Computed values

compound	space group	functional	result
Sr3Cu9Ga2	Immm	DFT-r2SCAN	unscreened plasma frequency 4.21 eV; v_F,rms 5.64 ×10⁵ m/s; product of resistivity and mean free path 16.8 ×10⁻¹⁶ Ω m²; plasma frequency along the direction where it is lowest 2.38 eV; maximum plasma energy ħω_p 4.88 eV; ρλ along the most favorable axis 13.0 ×10⁻¹⁶ Ω m²
BaSrPd	P3m1	r2SCAN+rVV10	unscreened plasma frequency 2.04 eV; v_F,rms 4.08 ×10⁵ m/s; product of resistivity and mean free path 51.4 ×10⁻¹⁶ Ω m²; plasma frequency along the direction where it is lowest 1.98 eV; maximum plasma energy ħω_p 2.16 eV; ρλ along the most favorable axis 44.3 ×10⁻¹⁶ Ω m²
Hf6N5	C2/m	DFT-r2SCAN	unscreened plasma frequency 3.99 eV; v_F,rms 4.81 ×10⁵ m/s; product of resistivity and mean free path 15.9 ×10⁻¹⁶ Ω m²; plasma frequency along the direction where it is lowest 3.46 eV; maximum plasma energy ħω_p 4.27 eV; ρλ along the most favorable axis 14.3 ×10⁻¹⁶ Ω m²
YPt2Ge	Cmcm	DFT-r2SCAN	unscreened plasma frequency 3.65 eV; v_F,rms 5.28 ×10⁵ m/s; product of resistivity and mean free path 21.0 ×10⁻¹⁶ Ω m²; plasma frequency along the direction where it is lowest 2.87 eV; maximum plasma energy ħω_p 4.68 eV; ρλ along the most favorable axis 13.1 ×10⁻¹⁶ Ω m²
Cr3GeN	Cmcm	DFT-r2SCAN	unscreened plasma frequency 2.28 eV; v_F,rms 2.05 ×10⁵ m/s; product of resistivity and mean free path 22.4 ×10⁻¹⁶ Ω m²; plasma frequency along the direction where it is lowest 1.09 eV; maximum plasma energy ħω_p 3.14 eV; ρλ along the most favorable axis 13.3 ×10⁻¹⁶ Ω m²
HgCrIrO6	C2	DFT-r2SCAN	unscreened plasma frequency 0.59 eV; v_F,rms 1.19 ×10⁵ m/s; product of resistivity and mean free path 180 ×10⁻¹⁶ Ω m²; plasma frequency along the direction where it is lowest 0.44 eV; maximum plasma energy ħω_p 0.80 eV; ρλ along the most favorable axis 112 ×10⁻¹⁶ Ω m²
beta-Ti6Sn5	-	DFT-r2SCAN	unscreened plasma frequency 1.80 eV; v_F,rms 1.91 ×10⁵ m/s; product of resistivity and mean free path 31.8 ×10⁻¹⁶ Ω m²; plasma frequency along the direction where it is lowest 1.77 eV; maximum plasma energy ħω_p 1.85 eV; ρλ along the most favorable axis 31.6 ×10⁻¹⁶ Ω m²
In3Se	R-3m	r2SCAN+rVV10	unscreened plasma frequency 5.83 eV; v_F,rms 9.89 ×10⁵ m/s; product of resistivity and mean free path 14.9 ×10⁻¹⁶ Ω m²; plasma frequency along the direction where it is lowest 5.75 eV; maximum plasma energy ħω_p 5.87 eV; ρλ along the most favorable axis 14.3 ×10⁻¹⁶ Ω m²
Y12ScIn3	P4/mmm	DFT-r2SCAN	unscreened plasma frequency 1.82 eV; v_F,rms 2.20 ×10⁵ m/s; product of resistivity and mean free path 36.3 ×10⁻¹⁶ Ω m²; plasma frequency along the direction where it is lowest 1.44 eV; maximum plasma energy ħω_p 1.98 eV; ρλ along the most favorable axis 30.1 ×10⁻¹⁶ Ω m²
ZrPt9Zn2	P4/mmm	DFT-r2SCAN	unscreened plasma frequency 4.49 eV; v_F,rms 4.11 ×10⁵ m/s; product of resistivity and mean free path 10.8 ×10⁻¹⁶ Ω m²; plasma frequency along the direction where it is lowest 3.34 eV; maximum plasma energy ħω_p 4.97 eV; ρλ along the most favorable axis 8.82 ×10⁻¹⁶ Ω m²
rock-salt yttrium monosulfide	Fm-3m	DFT-r2SCAN	unscreened plasma frequency 6.93 eV; v_F,rms 9.24 ×10⁵ m/s; product of resistivity and mean free path 9.97 ×10⁻¹⁶ Ω m²
BaInSn4	F-43m	DFT-r2SCAN	unscreened plasma frequency 3.55 eV; v_F,rms 5.52 ×10⁵ m/s; product of resistivity and mean free path 24.8 ×10⁻¹⁶ Ω m²
La2Mn2C3	C2/m	DFT-r2SCAN	unscreened plasma frequency 2.65 eV; v_F,rms 2.96 ×10⁵ m/s; product of resistivity and mean free path 21.5 ×10⁻¹⁶ Ω m²; plasma frequency along the direction where it is lowest 2.00 eV; maximum plasma energy ħω_p 3.59 eV; ρλ along the most favorable axis 12.2 ×10⁻¹⁶ Ω m²
Ti4CuGaN2	P-6m2	DFT-r2SCAN	unscreened plasma frequency 3.22 eV; v_F,rms 2.93 ×10⁵ m/s; product of resistivity and mean free path 15.3 ×10⁻¹⁶ Ω m²; plasma frequency along the direction where it is lowest 2.52 eV; maximum plasma energy ħω_p 3.51 eV; ρλ along the most favorable axis 13.6 ×10⁻¹⁶ Ω m²
EuAgBi	P6_3/mmc	r2SCAN+rVV10	unscreened plasma frequency 1.62 eV; v_F,rms 4.27 ×10⁵ m/s; product of resistivity and mean free path 87.6 ×10⁻¹⁶ Ω m²; plasma frequency along the direction where it is lowest 1.15 eV; maximum plasma energy ħω_p 1.81 eV; ρλ along the most favorable axis 75.9 ×10⁻¹⁶ Ω m²
CaMg3In7	Cmcm	DFT-r2SCAN	unscreened plasma frequency 4.77 eV; v_F,rms 7.70 ×10⁵ m/s; product of resistivity and mean free path 18.3 ×10⁻¹⁶ Ω m²; plasma frequency along the direction where it is lowest 3.83 eV; maximum plasma energy ħω_p 5.86 eV; ρλ along the most favorable axis 13.1 ×10⁻¹⁶ Ω m²